DFT results

2H-MoSSe | r2SCAN+rVV10 | elastic stiffness constant C44: 17.91 GPa | Voigt-Reuss-Hill Poisson ratio ν_VRH: 0.204
intermetallic Pt2Cu3 (I4/mmm) | PET-MAD-S 1.6 (machine-learned potential) | elastic stiffness constant C44: 106.5 GPa | Voigt-Reuss-Hill Poisson ratio ν_VRH: 0.353 | polycrystalline P-wave velocity: 4.200 km/s | aggregate shear-wave velocity V_S: 2.004 km/s | Debye temperature derived from elastic moduli: 284.4 K
Xe (xenon) (Fm-3m), pressurized to 4 GPa | r2SCAN+D3(BJ) | elastic stiffness constant C44: 15.44 GPa | Voigt-Reuss-Hill Poisson ratio ν_VRH: 0.308
Cu1 O2 Rb5 Te1 (P4/mmm) | SevenNet-0 (machine-learned potential) | elastic stiffness constant C44: 6.86 GPa | Voigt-Reuss-Hill Poisson ratio ν_VRH: 0.313 | polycrystalline P-wave velocity: 3.055 km/s | aggregate shear-wave velocity V_S: 1.593 km/s | Debye temperature derived from elastic moduli: 163.9 K
lead aluminum sulfide PbAl2S4 (I422) | PET-MAD-S 1.6 (machine-learned potential) | elastic stiffness constant C44: 25.25 GPa | Voigt-Reuss-Hill Poisson ratio ν_VRH: 0.265 | polycrystalline P-wave velocity: 4.363 km/s | aggregate shear-wave velocity V_S: 2.467 km/s | Debye temperature derived from elastic moduli: 286.3 K
intermetallic TaCo3 (I4/mmm) | MACE-MPA-0 (machine-learned potential) | elastic stiffness constant C44: 125.1 GPa | Voigt-Reuss-Hill Poisson ratio ν_VRH: 0.309 | polycrystalline P-wave velocity: 5.367 km/s | aggregate shear-wave velocity V_S: 2.823 km/s | Debye temperature derived from elastic moduli: 407.2 K
cesium manganese chloride Cs3MnCl5 (I4/mcm) | DFT (PBEsol) | elastic stiffness constant C44: 10.26 GPa | maximum atom-resolved spin moment: 4.205 μB | Voigt-Reuss-Hill Poisson ratio ν_VRH: 0.265 | polycrystalline P-wave velocity: 2.566 km/s | aggregate shear-wave velocity V_S: 1.450 km/s | Debye temperature derived from elastic moduli: 148.8 K
wurtzite magnesium telluride (P63mc) | PET-MAD-S 1.6 (machine-learned potential) | elastic stiffness constant C44: 11.62 GPa | Voigt-Reuss-Hill Poisson ratio ν_VRH: 0.330 | polycrystalline P-wave velocity: 3.765 km/s | aggregate shear-wave velocity V_S: 1.896 km/s | Debye temperature derived from elastic moduli: 195.7 K
intermetallic V5CrFe4 (P4/mmm) | DFT (PBEsol) (remark: doubtful) | elastic stiffness constant C44: 77.09 GPa | Voigt-Reuss-Hill Poisson ratio ν_VRH: 0.355 | polycrystalline P-wave velocity: 6.720 km/s | aggregate shear-wave velocity V_S: 3.187 km/s | Debye temperature derived from elastic moduli: 473.1 K
Rb2TeCl4I2 (I4/m) | PET-OMat-S (machine-learned potential) | elastic stiffness constant C44: 3.78 GPa | Voigt-Reuss-Hill Poisson ratio ν_VRH: 0.255 | polycrystalline P-wave velocity: 1.743 km/s | aggregate shear-wave velocity V_S: 1.000 km/s | Debye temperature derived from elastic moduli: 97.07 K
Hf2RhNi3Al2 (P3m1) | MACE-MPA-0 (machine-learned potential) | elastic stiffness constant C44: 54.57 GPa | Voigt-Reuss-Hill Poisson ratio ν_VRH: 0.328 | polycrystalline P-wave velocity: 5.070 km/s | aggregate shear-wave velocity V_S: 2.565 km/s | Debye temperature derived from elastic moduli: 347.1 K
TlScF6 (R-3) | SevenNet-0 (machine-learned potential) (remark: doubtful: it relaxed to a cell whose proportions differ from the given one's by over 8%) | elastic stiffness constant C44: 43.40 GPa | Voigt-Reuss-Hill Poisson ratio ν_VRH: 0.172 | polycrystalline P-wave velocity: 3.852 km/s | aggregate shear-wave velocity V_S: 2.425 km/s | Debye temperature derived from elastic moduli: 301.8 K
intermetallic Ni5Li2Sn (I4/mmm) | SevenNet-0 (machine-learned potential) (remark: doubtful: it relaxed to a cell whose proportions differ from the given one's by over 8%) | elastic stiffness constant C44: 88.87 GPa | Voigt-Reuss-Hill Poisson ratio ν_VRH: 0.361 | polycrystalline P-wave velocity: 5.118 km/s | aggregate shear-wave velocity V_S: 2.384 km/s | Debye temperature derived from elastic moduli: 349.8 K
SnZn3 (Pm-3m), on the lattice of SnNi3 | r2SCAN meta-GGA | elastic stiffness constant C44: 45.77 GPa | Voigt-Reuss-Hill Poisson ratio ν_VRH: 0.391 | polycrystalline P-wave velocity: 6.085 km/s | aggregate shear-wave velocity V_S: 2.571 km/s | Debye temperature derived from elastic moduli: 372.3 K
intermetallic Fe2Co7 (P-31m) | MACE-MPA-0 (machine-learned potential) | elastic stiffness constant C44: 49.96 GPa | Voigt-Reuss-Hill Poisson ratio ν_VRH: 0.336 | polycrystalline P-wave velocity: 5.132 km/s | aggregate shear-wave velocity V_S: 2.550 km/s | Debye temperature derived from elastic moduli: 380.9 K
Mg1 S1 Te4 Zn4 (I-4m2) | SevenNet-l3i5 (machine-learned potential) | elastic stiffness constant C44: 27.75 GPa | Voigt-Reuss-Hill Poisson ratio ν_VRH: 0.315 | polycrystalline P-wave velocity: 3.893 km/s | aggregate shear-wave velocity V_S: 2.024 km/s | Debye temperature derived from elastic moduli: 220.8 K